crystal; symmetry; case; experiment; method; remark; result
single Sn atom on freestanding pristine monolayer 1H-NbS2; -; at the saddle point for penetration through the sheet; -; rev-vdW-DF2; -; distortion energy of the sheet 5.47 eV
amorphous indium-zinc oxide (1:5 In:Zn); -; "Zn atom (bonded to 4 O; 3.57 Å from the defect) at interstitial H (charge -1; as H on metal; nearest metals Zn at 1.7 Å, Zn at 1.9 Å, Zn at 2.3 Å, Zn at 2.6 Å and Zn at 3.1 Å)"; -; HSE06 on r²SCAN geometries; "such values missed their lab check; a learned potential made the glass; usually not the lowest form at this charge"; ⁶⁷Zn quadrupole coupling constant (C_Q) 24.5 MHz
a-SiO2 (4.1 OH/nm²); -; "C atom (bonded to 3 H and O; one of 4 alike) of intact adsorbed Ti(OMe)4, coverage = 0.69/nm2"; -; r²SCAN ΔSCF on r²SCAN+rVV10 geometries; "not checked against measurements; one small patch, and a learned potential made the glass; the surface is metastable, as it has a lower form"; "core-level C 1s binding-energy shift (relative to C bonded to 3 H and O in gaseous Ti(OMe)4) 0.16 eV; initial-state part of the C 1s shift (relative to C bonded to 3 H and O in gaseous Ti(OMe)4) 0.78 eV; final-state (screening) part of the C 1s shift (relative to C bonded to 3 H and O in gaseous Ti(OMe)4) -0.62 eV"
wurtzite zinc oxide; -; Cu-on-Zn substitution paired with a vacant Zn site, charge -1, spin 1, about Cs symmetry, nucleus: O with 1 Cu at 1.91 Å and 3 Zn at 2.01 to 2.03 Å, 1.91 Å from the atom with the most spin, mean of 2 alike; -; hybrid DFT (HSE06); -; "Fermi contact hyperfine coupling a_iso of ¹⁷O -26.3 MHz; ¹⁷O dipolar hyperfine coupling T (A∥ = a_iso + 2T) -17.1 MHz; ¹⁷O C_Q -4.05 MHz; quadrupole asymmetry parameter 0.09; Voronoi spin population of the atom 0.211 electrons; site-projected net spin of s character (PAW sphere) 0.008 electrons"
glassy InGaZnO4; -; reaction Ga-O + H2 → Ga-H + H-O of one molecule with one Ga-O bond, at one 2.11 Å bond picked as typical, with the attacked Ga bonded to 5 O, and the leaving O to 1 Zn, 2 In and 1 Ga at angles of 98°, 110° and 139° to the bond; -; PBE0-D3(BJ) on r²SCAN+rVV10 geometries; a learned potential made the glass; "calculated Γ-point band gap of the cell before the molecule is introduced 3.24 eV; calculated cell bandgap at the Γ point with the molecule adjacent, prior to reaction 3.32 eV"
(2×2)-O/Ru(0001) (0.25 ML, hcp hollow); -; "surface Ru atom (bonded to 9 Ru, and to O of the adsorbate; 1.2 Å below the adsorbate-free surface's top heavy atom; one of 2 alike) beside reacted MoO2Cl2 (split into ClMoO2 (on O and Ru) and Cl (on Ru)), coverage = 0.99/nm2"; -; RPBE ΔSCF on r²SCAN+rVV10 geometries; "its lab check passed, but had no case like this; other products may be lower"; "Fermi-referenced Ru 3d5/2 XPS binding energy calibrated to a single measured peak 279.93 eV; ruthenium 3d5/2 core-electron binding energy shift (ΔCEBE) from the same level in the substrate -0.07 eV"
clean (111) facet of Cu; -; full inhibitor layer of butylsilane (bound by SiH3(nBu) → SiC4H11* + ½ H2), 6.1 molecules per nm² in a 1.48 nm² surface cell; -; r²SCAN+rVV10; a denser layer of further products may form; workfunction 3.51 eV
reaction [NbO(O2)(OH)2(H2O)2]⁻(aq) ⇌ [NbO(O2)(OH)3(H2O)]²⁻(aq) + H⁺(aq); -; ligand, in any protonation state: peroxide; -; ωB97M-V/SMD//B3LYP-D4 with 12 explicit outer waters plus a DLPNO-CCSD(T) correction found without them; "the same calculation in ωB97M-V/SMD missed its lab check; the method's mean absolute error on like measurements is 1.9 log units"; acid dissociation constant (pKa) at 25 °C 10.6
gas-phase DEA reaction AuCl3 + e⁻ → AuCl2⁻ + Cl; -; -; -; CCSD(T)//ωB97X-D3(BJ); not checked against measurements; thermochemical reaction threshold ΔE(0 K) -3.26 eV
amorphous indium-zinc oxide (1:1 In:Zn); -; "Zn atom (bonded to 4 O; 2.49 Å from the defect) at interstitial H (charge -1; as a hydroxyl; nearest metals Zn at 2.4 Å, Zn at 2.5 Å, In at 2.5 Å, In at 2.6 Å and In at 2.7 Å)"; -; DFT (r2SCAN); "such values missed their lab check; a learned potential made the glass; it may ionize in a larger cell; metals trap two of the electrons, and in HSE06 such forms are almost never as stable as charge +1; includes a lasting rearrangement of the glass"; "⁶⁷Zn quadrupole coupling constant (C_Q) 51.0 MHz; η (EFG) 0.28"
SiBrCl3 adsorbed on Si-terminated TiSi2(111) (Strukturbericht C54); -; -; -; r²SCAN+rVV10//rev-vdW-DF2; the same calculation in rev-vdW-DF2 missed its lab check; "adsorption energy, with more negative values meaning stronger binding -0.42 eV; formation energy w.r.t. HCl(g) + SiH4(g) + HBr(g) + H2(g) -3.69 eV"
NbBe2; Fd-3m; -; a = 6.535 Å (MgCu2 type); DFT (r2SCAN); -; unit-cell edge length a 6.528 Å
amorphous In-Ga-Zn-O (In:Ga:Zn = 1:1:4); -; Zn atom (bonded to 5 O at 1.90 to 2.36 Å), defect-free, melt-quenched sample 2; -; HSE06 on r²SCAN geometries; "such values missed their lab check; a learned potential made the glass"; ⁶⁷Zn quadrupole coupling constant (C_Q) -28.1 MHz
atomic I adlayer on Ni(111); -; lateral cell area: 0.85 nm²; -; r²SCAN+rVV10//rev-vdW-DF2; not checked against measurements; "integral formation energy per adsorbate at 1.2 nm⁻², referred to gaseous I2 -2.36 eV; integral formation energy per adsorbate at 2.4 nm⁻², referred to gaseous I2 -2.38 eV; integral formation energy per adsorbate at 3.5 nm⁻², referred to gaseous I2 -2.39 eV; integral formation energy per adsorbate at 4.7 nm⁻², referred to gaseous I2 -2.40 eV; integral formation energy per adsorbate at 5.9 nm⁻², referred to gaseous I2 -2.15 eV; integral formation energy per adsorbate at 7.1 nm⁻², referred to gaseous I2 -1.90 eV"
amorphous gallium-zinc oxide (5:1 Ga:Zn); -; "O atom (bonded to 4 Ga; to 3 Ga without the defect; 2.34 Å from the defect) at interstitial H (charge -1; as H on metal; nearest metals Ga at 1.7 Å, Ga at 2.0 Å, Ga at 2.2 Å, Ga at 2.7 Å and Ga at 2.9 Å)"; -; HSE06 on r²SCAN geometries; "such values missed their lab check; a learned potential made the glass; usually not the lowest form at this charge"; ¹⁷O quadrupole coupling C_Q (eQV_zz/h) -3.01 MHz
clean NiSi(010) surface (indexed in Pnma with b as the shortest axis); -; O atom (bonded to 2 H, and to Si of the surface) of intact adsorbed H2O, coverage = 0.89/nm2; -; RPBE ΔSCF on r²SCAN+rVV10 geometries; "its lab check passed, but had no case like this; the thin slab distorts; the surface is metastable, as it has a lower form"; Fermi-referenced O 1s XPS binding energy calibrated to a single measured peak 534.16 eV
δ-Ni2Si(100) slab (cell axes b < a < c) with Ni termination and a NO adsorbate layer; -; lateral cell area: 1.05 nm²; -; rev-vdW-DF2; "not checked against measurements; the surface itself rearranges"; "ΔE_ads per adsorbate (mean, 11.5 nm^-2, negative = exothermic) -1.57 eV; ΔE_ads per adsorbate (mean, 13.4 nm^-2, negative = exothermic) -1.45 eV"
Ti grown pseudomorphically on Ru(0001); -; 2 ML; -; r²SCAN+rVV10; -; "electron work function 4.48 eV; nearest-neighbour distance between first-layer atoms and substrate Ru atoms 2.60 Å; abs(μ_spin) per atom (Hirshfeld, top layer) 0.97 μB; surface d-band center vs. E_F, top layer 1.36 eV"
H-free a-SiO_xC_y with 9 at.% C (cell composition Si42C10O64); -; one triplet O2 molecule, lowest-energy interstitial site of one cell, centre 3.04 Å from the nearest pristine host atom, shortest nonbonded contact O···O 3.07 Å; -; rev-vdW-DF2 on r²SCAN+rVV10 geometries; "not checked against measurements; the glass is a bond-switching model; the search can miss sites where the gas takes an electron or reacts"; solution energy (relative to the free gas, negative if bound) -0.29 eV
amorphous gallium-zinc oxide (1:1 Ga:Zn); -; "O atom (neighbours Ga at 1.84 Å (which has 3 O), Ga at 1.98 Å (5 O), Zn at 1.98 Å (4 O); 2.78 Å from the defect) at an O vacancy holding one H (charge 0; as H on metal; the missing O was bonded to 2 Ga and 1 Zn; nearest metals Ga at 1.6 Å, Ga at 2.0 Å, Zn at 2.2 Å, Ga at 3.3 Å and Ga at 3.5 Å)"; -; HSE06 on r²SCAN geometries; "a learned potential made the glass; it may ionize in a larger cell; this form is never the stable one in HSE06"; "spin-up minus spin-down s-electron count in the atomic PAW sphere 0.009 electrons; p spin population ρ_p inside the atom's PAW sphere 0.057 electrons"
Cl_Mo defect 1.2 Å beneath the Si-terminated hexagonal MoSi2(10-11) surface; -; off-site relaxation of Cl; -; RPBE on rescaled rev-vdW-DF2 geometries; "the same calculation in rev-vdW-DF2 missed its lab check on pure metals; metastable, as the impurity lies lower away from the site"; E_sub (Cl from HCl(g) − ½H2(g), Mo to Mo(s)) 1.76 eV
non-crystalline Ga2O3; -; "O atom (bonded to 3 Ga; 3.10 Å from the defect) at interstitial H (charge -1; as H on metal; nearest metals Ga at 1.7 Å, Ga at 1.8 Å, Ga at 2.6 Å, Ga at 3.2 Å and Ga at 3.4 Å)"; -; HSE06 on r²SCAN geometries; "such values missed their lab check; a learned potential made the glass; usually not the lowest form at this charge"; ¹⁷O quadrupole coupling C_Q (eQV_zz/h) 4.85 MHz
NH2 on O-terminated TiN(111), with a full O layer occupying the next N layer's sites; -; molecular adsorption, coverage 1.08 nm⁻²; -; RPBE; "an idealized termination; a bond of the surface opens"; shortest N(adsorbate)-Ti(surface) bond length 1.90 Å
bare W(110); -; "MoO2Cl2 adsorbed on a full inhibitor layer of butylphosphonic acid (bound by BuPO3H2 → PC4H10O3* + ½ H2; 5.4 per nm²), less one molecule per cell,, 1.48 nm² cell"; -; transition-state theory on optB88-vdW//r²SCAN+rVV10; "not checked against measurements; it binds more strongly between the inhibitors; the adsorbed precursor is ionized, so this holds only at about one per cell; the reference layer relaxed to a lower form; with estimated vibrations"; "Arrhenius activation energy of molecular desorption at 400 °C 1.31 eV; common logarithm of k_des in s⁻¹ for the molecularly adsorbed species leaving intact at 250 °C 3.8; common logarithm of k_des in s⁻¹ for the molecularly adsorbed species leaving intact at 400 °C 6.6; common logarithm of k_des in s⁻¹ for the molecularly adsorbed species leaving intact at 550 °C 8.4"